First-principles data

DFT-r2SCAN run on tetragonal rutile SnO2, native O interstitial (O_i), ground-state structure at each charge state q (remark: not checked against measurements) finished: relaxation volume ΔV_rel of the +1 charge state, Fermi energy at the valence band edge = 8.5 Å^3, trace of the relaxation volume tensor for q = +1, EF at the CBM = 17.0 Å^3
r2SCAN with semicore states run on non-crystalline In-Zn oxide of metal composition In:Zn = 5:1, In atom (bonded to 5 O at 2.08 to 2.19 Å), pristine, quenched model 2 (remark: such values missed their lab check, which had only other elements; a learned potential made the glass; the sign means little, as η is near 1) finished: C_Q (e²qQ/h) of ¹¹⁵In = 265 MHz
HSE06 on r2SCAN geometries run on a-InGaZnO4 at a low density of 4.75 g/cm³, O atom (bonded to 1 In, 1 Ga and 1 Zn; 3.81 Å from the defect) at interstitial H (charge -1; as a hydroxyl; nearest metals Ga at 2.4 Å, Zn at 2.7 Å, In at 2.7 Å, In at 2.9 Å and Ga at 2.9 Å) (remark: such values missed their lab check; a learned potential made the glass; it may ionize in a larger cell; metals trap two of the electrons, and in HSE06 such forms are almost never as stable as charge +1) finished: NQCC C_Q for ¹⁷O = 5.38 MHz
ωB97M-V//r2SCAN+rVV10 run on HfCl4 adsorbed on α-quartz SiO2(10-10) with 7.6 vicinal silanols per nm², molecular adsorbate, areal density 0.76 nm⁻² (remark: the same calculation in r2SCAN+rVV10 missed its lab check) finished: E_ads (negative for stable adsorption) = -1.06 eV